Q: What does HSE06 give for Ni₃Co₃Mn in P6₃/m?
A: The mean density of states in a window of roughly ±0.4 eV centred on E_F is 0.406 states/eV per atom, the spin polarization near E_F is -42.54 % and the largest on-site spin moment is 3.919 Bohr magnetons.

Task: estimate the optPBE-vdW result for Zn at the Pd position (Zn_Pd) in PdRh₂Nb in P4/mmm (1 in every 8 substituted).
Answer: mean density of states in a window of roughly ±0.4 eV centred on E_F 0.631 states/eV per atom

Task: estimate the r²SCAN result for Bi₂AgIrO₈ in P2/m.
Answer: mean density of states in a window of roughly ±0.4 eV centred on E_F 0.445 states/eV per atom

Q: What does rev-vdW-DF2 give for Ti4GaC2Se in P-6m2?
A: The mean density of states in a window of roughly ±0.4 eV centred on E_F is 0.349 states/eV per atom.

Task: estimate the r²SCAN+rVV10 result for In at the Mn position (In_Mn) (12-fold site) in epsilon-Mn₄N (1 in every 32 substituted).
Answer: mean density of states in a window of roughly ±0.4 eV centred on E_F 0.702 states/eV per atom, spin polarization near E_F -41.96 %, total spin moment m_s of the cell 106.2 Bohr magnetons and largest on-site spin moment 4.010 Bohr magnetons

Q: What does GGA-PBEsol give for Ag₁₅Pd in P6̄m2?
A: The mean density of states in a window of roughly ±0.4 eV centred on E_F is 0.314 states/eV per atom.

Q: What does vdW-DF2 give for Zr₂Hf₄CO₂ in C2/m?
A: The mean density of states in a window of roughly ±0.4 eV centred on E_F is 0.774 states/eV per atom and the energy relative to the composition-weighted average of Zr₆CO₂ and Hf₆CO₂ in their P3̄1m forms is 1.458 meV per atom.

Task: estimate the r²SCAN+SOC result for Y₄BSe₂S in Cmmm.
Answer: mean density of states in a window of roughly ±0.4 eV centred on E_F 0.270 states/eV per atom and energy relative to the composition-weighted average of Y₄BSe₃ and Y₄BS₃ in their Cmmm forms 44.72 meV per atom